Simulation summary

| compound | space group | system | functional | remark | result |
|---|---|---|---|---|---|
| 1T-CrSe2 | - | - | mTASK | - | DOS near EF (about ±0.4 eV) 0.446 states/eV per atom; degree of spin polarisation around EF 43.48 %; maximum site-projected spin moment 3.239 μ_B |
| Rh2PtCuAl8 | C222 | - | r2SCAN | - | DOS near EF (about ±0.4 eV) 0.373 states/eV per atom |
| Ir7SbSi10 | Cm, #8 | closely spaced impurity pair | SCAN+rVV10 | doubtful: the cells may differ in a second way, such as a distortion that only some of them made, so their differences needn't come from the stated change | DOS near EF (about ±0.4 eV) 0.180 states/eV per atom |
| Ti2AlC MAX phase | P6_3/mmc, #194 | Mo_Ti, 1 in every 16 substituted | HSEsol | - | DOS near EF (about ±0.4 eV) 0.290 states/eV per atom |
| TaPd | P4/nmm, #129 | W_Pd, with 12.5% tungsten | r2SCAN | - | DOS near EF (about ±0.4 eV) 0.607 states/eV per atom |
| ScHf4N5 | C2/m, #12 | O_N (site 1 of 3), 1 in every 15 substituted | PBEsol | - | DOS near EF (about ±0.4 eV) 0.289 states/eV per atom |
| Ta4Nb | I4/m, #87 | - | HSE06 | - | DOS near EF (about ±0.4 eV) 1.090 states/eV per atom |
| CaMg5Y4 | P4/mmm, #123 | neutral V_Y (8-fold site), 40 atoms per supercell | LDA | - | DOS near EF (about ±0.4 eV) 1.001 states/eV per atom |
| La3BiSe2 | P-3m1, #164 | S_Se, 1 in every 8 substituted | r2SCAN | - | DOS near EF (about ±0.4 eV) 0.491 states/eV per atom |
| Hf2Ge | I4/mcm, #140 | Zn_Ge, 1 in every 8 substituted | PBEsol | - | DOS near EF (about ±0.4 eV) 0.588 states/eV per atom |
| rutile VO2 | P42/mnm | Si substituting for O, 12.5% Si | r2SCAN | doubtful: the cells may differ in a second way, such as a distortion that only some of them made, so their differences needn't come from the stated change | DOS near EF (about ±0.4 eV) 0.328 states/eV per atom; degree of spin polarisation around EF 99.63 %; net spin magnetization integrated over the cell 8 μ_B; maximum site-projected spin moment 2.036 μ_B |
| Zr2VCoCu2 | C2/m | - | PBEsol+SOC | - | DOS near EF (about ±0.4 eV) 1.117 states/eV per atom |
| Ba2LaRuS3O3 | Fmm2 | - | PBEsol | - | DOS near EF (about ±0.4 eV) 0.444 states/eV per atom; degree of spin polarisation around EF 19.48 %; maximum site-projected spin moment 0.988 μ_B |
| MgGa | Cmcm, #63 | In_Mg, 1 in every 12 substituted | r2SCAN | - | DOS near EF (about ±0.4 eV) 0.258 states/eV per atom |
| Ti35Sn | P6/mmm, #191 | - | r2SCAN | - | DOS near EF (about ±0.4 eV) 1.021 states/eV per atom |
| Hf2ZrTiN4 | P4mm | S substituting for N (next to 1 Hf, 1 Ti and 4 Zr), 1 in 16 | r2SCAN | - | DOS near EF (about ±0.4 eV) 0.364 states/eV per atom |